Calculated properties

## amorphous In-Ga-Zn-O (In:Ga:Zn = 3:2:1), In atom (bonded to 6 O; 3.07 Å from the defect) at an O vacancy holding one H (charge -1; as H on metal; the missing O was bonded to 2 In and 1 Ga; nearest metals Ga at 1.7 Å, In at 1.8 Å, In at 2.2 Å, Ga at 3.1 Å and Ga at 3.4 Å)
LAK on r²SCAN geometries results
remark: such values missed their lab check, which had only other elements; a learned potential made the glass; it may ionize in a larger cell; metals trap two of the electrons, and in HSE06 such forms are almost never as stable as charge +1
¹¹⁵In quadrupolar coupling constant C_Q: -163 MHz

## amorphous In-Ga-Zn oxide (In:Ga:Zn = 3:1:1), In atom (neighbours O at 1.99, 2.06, 2.18, 2.29 and 2.61 Å; nearest metal In at 3.16 Å; 2.46 Å from the defect) at an O vacancy (charge +2; the missing O was bonded to 3 In; nearest metals In at 2.2 Å, In at 2.5 Å, In at 3.1 Å, Ga at 3.5 Å and In at 3.5 Å)
LAK on r²SCAN geometries results
remark: such values missed their lab check, which had only other elements; a learned potential made the glass; the sign means little, as η is near 1
¹¹⁵In quadrupolar coupling constant C_Q: -474 MHz
asymmetry η_Q of the quadrupole coupling tensor: 0.95

## amorphous ternary oxide containing indium and zinc in a mole ratio of 2 to 1, In atom (bonded to 6 O; 3.67 Å from the defect) at interstitial H (charge +1; as a hydroxyl; nearest metals In at 2.6 Å, In at 2.7 Å, In at 2.8 Å, In at 2.9 Å and In at 3.0 Å)
LAK on r²SCAN geometries results
remark: such values missed their lab check, which had only other elements; a learned potential made the glass
¹¹⁵In quadrupolar coupling constant C_Q: 276 MHz

## amorphous In2O3, In atom (with a share of the trapped electrons; neighbours O at 2.06, 2.15, 2.28 and 2.52 Å; nearest metal In at 2.83 Å; 3.98 Å from the defect) at interstitial H (charge -1; as a hydroxyl; nearest metals In at 2.6 Å, In at 2.7 Å, In at 2.9 Å, In at 3.2 Å and In at 3.2 Å)
LAK on r²SCAN geometries results
remark: such values missed their lab check, which had only other elements; a learned potential made the glass; metals trap two of the electrons, and in HSE06 such forms are almost never as stable as charge +1; includes a lasting rearrangement of the glass
¹¹⁵In quadrupolar coupling constant C_Q: 310 MHz
asymmetry η_Q of the quadrupole coupling tensor: 0.68

## amorphous In-Ga-Zn-O (In:Ga:Zn = 4:1:1), In atom (bonded to 5 O; 2.01 Å from the defect) at an O vacancy with one H 4.0 Å away (charge -1; as H on metal; the missing O was bonded to 4 In; the metals nearest to the vacant site are In at 1.7 Å, In at 1.9 Å, In at 2.0 Å, Zn at 3.7 Å and Ga at 3.8 Å)
LAK on r²SCAN geometries results
remark: such values missed their lab check, which had only other elements; a learned potential made the glass; metals trap two of the electrons, and in HSE06 such forms are almost never as stable as charge +1
¹¹⁵In quadrupolar coupling constant C_Q: 165 MHz

## amorphous ternary oxide containing indium and gallium in a mole ratio of 2 to 1, In atom (bonded to 5 O; 3.93 Å from the defect) at an O vacancy holding one H (charge -1; as H on metal; the missing O was bonded to 2 In and 1 Ga; nearest metals Ga at 1.8 Å, In at 2.0 Å, In at 2.4 Å, In at 3.4 Å and In at 3.5 Å)
LAK on r²SCAN geometries results
remark: such values missed their lab check, which had only other elements; a learned potential made the glass; it may ionize in a larger cell; metals trap two of the electrons, and in HSE06 such forms are almost never as stable as charge +1; includes a lasting rearrangement of the glass; the sign means little, as η is near 1
¹¹⁵In quadrupolar coupling constant C_Q: 103 MHz

## amorphous In-Ga-Zn-O (In:Ga:Zn = 10:1:1), In atom (bonded to 6 O; 3.78 Å from the defect) at interstitial H (charge -1; as a hydroxyl; nearest metals In at 2.7 Å, In at 2.8 Å, In at 2.8 Å, In at 3.0 Å and In at 3.0 Å)
HSE06 on r²SCAN geometries results
remark: such values missed their lab check, which had only other elements; a learned potential made the glass; metals trap two of the electrons, and in HSE06 such forms are almost never as stable as charge +1; includes a lasting rearrangement of the glass
¹¹⁵In quadrupolar coupling constant C_Q: 375 MHz

## amorphous ternary oxide containing indium and zinc in a mole ratio of 5 to 1, In atom (bonded to 6 O; 3.55 Å from the defect) at interstitial H (charge -1; as H on metal; nearest metals In at 1.9 Å, In at 1.9 Å, In at 3.1 Å, In at 3.3 Å and Zn at 3.4 Å)
LAK on r²SCAN geometries results
remark: such values missed their lab check, which had only other elements; a learned potential made the glass; usually not the lowest form at this charge
¹¹⁵In quadrupolar coupling constant C_Q: -263 MHz